Compound  Space group  System  Theory  Remark  Result
Fe4Pd3Ni  I4/mmm  -  DFT-r2SCAN  -  net moment 1.7 μB/atom
intermetallic MgY4In3 (100)  I4/mmm  d_slab = 10.5 Å  N12  -  density of states within about 0.2 eV of the Fermi level 0.873 states/eV per atom
BaMnAs2O8 (100)  C2/m  d_slab = 8.1 Å  DFT-HSE06  not the ground state  computed band gap 2.2 eV
Ba4SrAu  P21/m  (010) surface, 16.7 Å film  DFT-r2SCAN  -  work function 2.3 eV
SrGeF6  R-3  neutral V_Sr, 32-site supercell  vdW-DF2  -  net spin moment of the cell 2 μB; largest spin moment on one atom 0.212 μB
Ti2GaN MAX phase  -  W_Ti, site fraction 1/16  SG4  -  density of states within about 0.4 eV of the Fermi level 0.437 states/eV per atom
Rb2MnF4 (rubidium manganese fluoride)  C2/m  -  PBEsol+U  -  largest spin moment on one atom 4.616 μB
CrMnSb2O8 (100)  Cmmm  d_slab = 9.6 Å  r2SCAN+rVV10  not the ground state  computed band gap 0.0 eV
intermetallic Co3Pt (100)  I4/mmm  d_slab = 9.0 Å  DFT-HSE06  doubtful: the cells may be in different spin or electronic states, so their differences needn't come from the stated change  density of states within about 0.2 eV of the Fermi level 0.249 states/eV per atom; spin polarisation near the Fermi level -10.91 %; largest spin moment on one atom 2.312 μB
Ag4Cu3  C2/m  (001) surface, 15.1 Å film  DFT-r2SCAN  -  work function 4.2 eV
CrS2 (chromium sulfide)  R3m  -  HISS  -  mean electron mass 0.74 m_e
Ba2YS3  C2/m  (010) surface, 18.9 Å film  DFT-r2SCAN  -  surface energy 0.9 J/m2